Simulation summary

Task: estimate the transition-state theory on optB88-vdW//r2SCAN+rVV10 result for the reaction Ru(tmm)(CO)3 → C7H5O3Ru* + H* (by C-H scission; Ru(tmm)(CO)3 = tricarbonyl(trimethylenemethane)ruthenium) at a full inhibitor layer of acetylacetone (enol) (bound by Hacac → C5H7O2* + ½ H2; 2.7 per nm²) on clean (110) surface of tungsten (in-plane cell area 1.48 nm², pressure of the gas 10 Pa) (remark: not checked against measurements; an unconfirmed saddle; assumes that the H is carried off; the top may be a constrained point on the way into the layer; with estimated vibrations).
Answer: lg(r_net / s⁻¹) per site, competing pathways excluded, T = 150 °C -25.6, lg(r_net / s⁻¹) per site, competing pathways excluded, T = 250 °C -21.4 and lg(r_net / s⁻¹) per site, competing pathways excluded, T = 350 °C -18.5

Task: estimate the r2SCAN+rVV10 result for the reaction N-H* + HfCp(NMe2)3 → N-Hf(NMe2)3* + CpH (HfCp(NMe2)3 = (cyclopentadienyl)tris(dimethylamido)hafnium) on NH-functionalized TiN(111) with all sites of the next N plane taken by NH (simulation cell cross-section 0.93 nm²).
Answer: r(Hf–N) for the bond formed, product structure 2.34 Å

Task: estimate the transition-state theory on optB88-vdW//r2SCAN+rVV10 result for the reaction [C6H6N]* + Si(NCO)4 → NCO* + [C6H6N]Si(NCO)3 at a full inhibitor layer of aniline (bound by aniline → C6H6N* + ½ H2; 5.4 per nm²), less one molecule per cell, on clean (111) surface of copper (in-plane cell area 1.48 nm², pressure of the gas 10 Pa) (remark: not checked against measurements; a higher saddle may lie on the way; a lower path may exist; an inhibitor lifts off the surface, over an unknown barrier; an unconfirmed saddle; its electronic state is in doubt; the true top may be higher; with estimated vibrations).
Answer: lg(r_net / s⁻¹) per site, competing pathways excluded, T = 150 °C -8.4, lg(r_net / s⁻¹) per site, competing pathways excluded, T = 250 °C -7.2 and lg(r_net / s⁻¹) per site, competing pathways excluded, T = 350 °C -6.3

Q: What does r2SCAN+rVV10 give for the reaction Ru(C6H6)(chd·H)* + H2 → RuH(C6H6)* + chd·H2 on Si(100)-(2×1), with one H on each dimer atom, carrying the product of Si-H* + Ru(C6H6)(chd) → Si-Ru(C6H6)(chd·H)* (simulation cell cross-section 1.18 nm²) (remark: not checked against measurements)?
A: The net reaction energy with reactants and products at infinite separation is -0.62 eV.

Task: estimate the optB88-vdW//r2SCAN+rVV10 result for the reaction Mo(PhEt)2 → Mo(PhEt)* + PhEt (with further changes of bonds; Mo(PhEt)2 = bis(ethylbenzene)molybdenum) on amorphous SiO2 dried to 1.4 free OH per nm², with strained Si atoms exposed (simulation cell cross-section 1.45 nm²) (remark: not checked against measurements; one patch of a glass that a learned potential made; the slab has a lower form).
Answer: E(separated products) − E(separated reactants), with the surface annealed -0.44 eV

Q: What does r2SCAN+rVV10 give for bis(cyclopentadienyl)dimethylhafnium adsorbed on a full inhibitor layer of aniline (bound by aniline → C6H6N* + ½ H2; 1.9 per nm²), less one molecule per cell, on clean (0001) surface of ruthenium (simulation cell cross-section 1.57 nm²)?
A: The nearest-neighbor distance from the molecule's C to surface Ru is 2.19 Å, the Δz of the precursor's Hf from the undisturbed layer's top heavy atom, positive above it is 2.2 Å and the adsorbate net charge from Bader analysis is -0.31 e.

Q: What does transition-state theory on optB88-vdW//r2SCAN+rVV10 give for HfCl4 adsorbed on a full inhibitor layer of (dimethylamino)trimethylsilane (bound by SiMe3(NMe2) → SiC5H14N* + ½ H2; 2.0 per nm²), less one molecule per cell, on bare Rh(111) (0.99 nm² cell, gas at 10 Pa) (remark: not checked against measurements; its electronic state is in doubt; r2SCAN+rVV10's magnetism here may be an artefact; with estimated vibrations)?
A: The log10 of the equilibrium fractional coverage by the intact molecule at 250 °C, ignoring reactions is 0.0.

Task: estimate the rev-vdW-DF2//r2SCAN+rVV10 result for the reaction CH3O3S* → CH3O2S* + O* at a full inhibitor layer of methanesulfonic acid (bound by MeSO3H → CH3SO3* + ½ H2; 5.9 per nm²) on clean (110) surface of molybdenum (simulation cell cross-section 1.54 nm²) (remark: r2SCAN+rVV10 missed its lab check on layers' densities and losses; the products may lie far above their lowest places).
Answer: energy change of reaction, with the products still adsorbed 0.24 eV

Q: What does HSE06-D3(BJ)//r2SCAN+rVV10 give for the reaction MoCl5 → MoCl4* + Cl* at a full inhibitor layer of 3-hexyne (bound by hexyne + H* → C6H11*; 2.8 per nm²), less one molecule per cell, on wurtzite CoO(0001) with 5.7 bridging OH per nm² (a model of native cobalt oxide) (simulation cell cross-section 1.40 nm²) (remark: not checked against measurements; a surface atom is drawn up, over an unknown barrier)?
A: The reaction energy from the separated reactants to the adsorbed products is -3.36 eV.

Q: What does transition-state theory on HSE06-D3(BJ)//r2SCAN+rVV10 give for tetrakis(dimethylamido)hafnium adsorbed on a full inhibitor layer of (dimethylamino)dimethyl(3,3,3-trifluoropropyl)silane (bound by SiMe2(C2H4CF3)(NMe2) + H* → SiC5H10F3* + C2H7N; 1.7 per nm²), less one molecule per cell, on OH-terminated amorphous HfO2 (6.7 OH nm⁻²) (in-plane cell area 1.19 nm², pressure of the gas 10 Pa) (remark: not checked against measurements; one patch of a glass that a learned potential made; with estimated vibrations)?
A: The log10 of the equilibrium fractional coverage by the intact molecule at 250 °C, ignoring reactions is -1.4.

Task: estimate the transition-state theory on rev-vdW-DF2//r2SCAN+rVV10 result for the reaction C6H15O3Si* → C6H14O3Si + H* at a full inhibitor layer of trimethoxy(propyl)silane (bound by Si(nPr)(OMe)3 → SiC6H15O3* + ½ H2; 1.8 per nm²) on clean (111) surface of platinum (simulation cell cross-section 1.67 nm²) (remark: r2SCAN+rVV10 missed its lab check on layers' densities and losses; the loss may only thin the layer).
Answer: lg(r_net / s⁻¹) per site, competing pathways excluded, T = 150 °C 2.8, lg(r_net / s⁻¹) per site, competing pathways excluded, T = 250 °C 6.3, lg(r_net / s⁻¹) per site, competing pathways excluded, T = 350 °C 8.3 and lg(r_net / s⁻¹) per site, competing pathways excluded, T = 450 °C 9.2

Task: estimate the transition-state theory on r2SCAN+rVV10 (no better than guessing on published processes) result for the initial uptake of SiHCl3 with no inhibitor on bare Si(100), with buckled dimers (p(2×2)) versus amorphous Si3N4 with 4.3 NH2 and 4.3 NH per nm² (precursor pressure at the surface 10 Pa) (remark: this method missed its lab check on sticking probabilities; first steps on ideal surfaces, not a film's selectivity; one patch of a glass that a learned potential made; the slab has a lower form; this approach missed its lab check on selectivity; uptake on Si3N4 may be too low).
Answer: Δlog₁₀(uptake rate) at 400 °C (bare Si minus Si3N4) 1.2, Δlog₁₀(uptake rate) at 500 °C (bare Si minus Si3N4) 1.1 and Δlog₁₀(uptake rate) at 600 °C (bare Si minus Si3N4) 0.9